r²SCAN run on Ti4ZrSe10 in P-3m1 finished: calculated electronic band gap = 0.00 eV
HSEsol run on AgYBa2O4 in P4/mmm, at 20 GPa finished: calculated electronic band gap = 2.41 eV
HSE06 run on AlPdLa in P-6m2 finished: calculated electronic band gap = 0.00 eV
B3PW91 run on UO2Br in Cmcm, +2.4% uniaxial strain along [100] (remark: doubtful) finished: calculated electronic band gap = 2.55 eV
HSE06 run on RbAuF6 in R-3, +1% biaxial strain in the (0001) plane finished: calculated electronic band gap = 4.57 eV
M11 run on Na2SrO2 in P-3m1 finished: calculated electronic band gap = 9.37 eV
HSE06 run on AsTe in Fm-3m, +3.6% shear strain between [001] and [110] finished: calculated electronic band gap = 0.00 eV
PBEsol run on NpTe in Fm-3m finished: calculated electronic band gap = 0.00 eV
PBEsol run on NiPtMoV in Pmmm finished: calculated electronic band gap = 0.00 eV
M06-SX run on ZrMo2Si3C6 in P3m1 finished: calculated electronic band gap = 0.00 eV
HSE06 run on Zr2WTi2C5 in R-3m, R-3m order with 25% unlike pairs finished: calculated electronic band gap = 0.00 eV
HSEsol run on MnScCl5 in C2/c, spins 90° spiral finished: calculated electronic band gap = 4.45 eV
GW (G₀W₀@HSE06) run on chalcopyrite silver gallium disulfide in I-42d, -1.6% biaxial strain in the (100) plane finished: calculated electronic band gap = 2.61 eV [expt.: unstrained AgGaS2 (chalcopyrite, I-42d): band gap 2.7 eV (298 K)]
HSE06 run on LuYSb in P4/nmm, on the lattice of YScSb finished: calculated electronic band gap = 0.00 eV
HSE06+D3 run on silicon(IV) selenide in Ibam, +1.5% uniaxial strain along [100], other dimensions held finished: calculated electronic band gap = 3.00 eV [expt.: unstrained SiSe2 (phase not stated): band gap 2.4 eV]
HSE06 run on Al3NiRhPt in Pmmm finished: calculated electronic band gap = 0.00 eV